compound; space group; system; theory; remark; substitution energy [eV]
ordered Hf0.5Zr0.5SeTe; P2/m; S(Te), 1 out of 8; PET-MAD-S 1.6 (machine-learned potential); doubtful: it includes the strain energy of another functional's geometry; -1.19
In5AlAs6; P3m1; Cd substituting for In (site 1 of 5), 1 in 15; rev-vdW-DF2; doubtful: it includes the strain energy of another functional's geometry; 0.72
NaCu2; Fd-3m; Cd substituting for Cu, 1 in 16; DFT-r2SCAN; -; -0.15
indium gallium nitride InGa5N6; P3m1; Hg(Ga) (site 1 of 5), 1 out of 15; MACE-MPA-0+D3(BJ) (machine-learned potential); -; 4.26
ordered Mg0.2Hg0.8Te; F222; In(Hg) (site 1 of 2), 1 out of 12; DFT (LDA); doubtful: it includes the strain energy of another functional's geometry; 0.17
Cd3Se2Te; P3m1; S(Se) (site 1 of 2), 1 out of 18; DFT-r2SCAN; -; -0.02
lutetium scandium nitride LuSc3N4; R-3m; Zr(Sc) (site 1 of 2), 1 out of 12; PET-OMat-S (machine-learned potential); -; -0.32
magnesium indium antimonide Mg4InSb; R-3m; Ge(Sb), 1 out of 4; PET-OMat-S (machine-learned potential); -; 0.14
yttrium scandium aluminum nitride Y2Sc2AlN5; R3m; S(N) (next to 6 Y), 1 out of 15; RPBE; doubtful: it includes the strain energy of another functional's geometry; 0.98
ordered Si0.75Ge0.25O2; Cmmm; Bi(Si) (site 2 of 2), 1 out of 6; PBE+D3; doubtful: it includes the strain energy of another functional's geometry; 8.30
fluorite-type NiSi2; -; Mn(Ni), 1 out of 8; DFT-r2SCAN; doubtful: it includes the strain energy of another functional's geometry; 0.12
WMoS2Te2; P3m1; V substituting for W, 1 in 4; PET-MAD-S 1.6 (machine-learned potential); doubtful: it includes the strain energy of another functional's geometry; -0.84
AlInN2; Cm; P substituting for N (site 3 of 4), 1 in 16; PET-OMAD-S (machine-learned potential); -; 2.15
InGa5P6; P3m1; Cd substituting for Ga (site 3 of 5), 1 in 15; DFT-PBEsol; -; 1.25
hexagonal MoTe2; -; Fe(Mo), +2% biaxial strain in the (0001) plane, 1/8 doping; PET-OMat-S (machine-learned potential); doubtful: it includes the strain energy of another functional's geometry; 1.36
HfSnSSe3; P3m1; Cl(S), 1 out of 4; PET-OMat-S+D3(BJ) (machine-learned potential); -; -0.57
PbSe; Cmcm; Te substituting for Se, 1 in 12; DFT (LDA); -; 0.42
Zn6S5Se; P3m1; As(S) (site 4 of 5), 1 out of 15; DFT-PBEsol; -; 2.57
AlBSb2; P-4m2; Si(B), 1 out of 8; SevenNet-0 (machine-learned potential); -; -0.55
GaAlSb2; R3m; Sn substituting for Al, 1 in 7; PET-OMat-S (machine-learned potential); -; 0.62
calcium palladium oxide CaPd3O4; Pm-3n; H(O), 1 out of 16; SevenNet-l3i5 (machine-learned potential); -; 2.16
CdBeSeTe; P3m1; Sb(Te), 1 out of 9; WC; doubtful: it includes the strain energy of another functional's geometry; 1.72
ordered MgSn0.25Si0.75N2; C2; Ge(Si) (site 2 of 2), 1 out of 6; SCAN; doubtful: it includes the strain energy of another functional's geometry; 2.39
LiZnN; F-43m; Mg substituting for Li, 1 in 16; SevenNet-l3i5 (machine-learned potential); -; 0.06
calcium silver cobalt arsenide CaAgCoAs2; I-4m2; Ni(Co), 1 out of 6; SevenNet-l3i5 (machine-learned potential); -; -0.56
Bi2Sb4Te9; P1; As(Te) (site 3 of 9), 1 out of 18; DFT (LDA); doubtful: it includes the strain energy of another functional's geometry; 0.75
cubic SrTiO3; -; La(Sr), 1 out of 8; DFT-PBEsol; doubtful; -1.11
Y2ScInN4; P4mm; C substituting for N (next to 4 In, 1 Sc and 1 Y), 1 in 16; SevenNet-0+D3(BJ) (machine-learned potential); -; 2.15
ordered Ga0.5Al0.5N; Cm; Si(Ga) (site 1 of 3), 1 out of 9; MACE-MPA-0 (machine-learned potential); -; -1.21
K3BaSe2Cl; P4/mmm; S(Cl), 1 out of 4; PET-MAD-S 1.6 (machine-learned potential); -; 1.80
ordered Zr0.5Ti0.5Se1.5Te0.5; Pm; Hf(Ti), 1 out of 4; rev-vdW-DF2; -; -0.57
ordered Mg0.75Zn0.25O; P2/m; Al(Zn), 1 out of 4; SevenNet-0 (machine-learned potential); -; -1.30